Calculated properties

With PBEsol, we obtain for Al11GeH36 [C2/m] a lattice constant a of 10.86 Å, a lattice constant b of 11.63 Å and a lattice constant c of 9.123 Å.

With PBEsol, we obtain for substitutional Bi on the Si site (BiSi) (next to 2 Ge and 2 Si) in ordered Si0.75Ge0.25 [P-4m2] (1 in every 24 substituted) a lattice constant a of 3.911 Å, a lattice constant c of 5.543 Å, a mean distance from the doped site to its 4 nearest neighbours of 2.671 Å and a change in volume per atom of 2.066 %.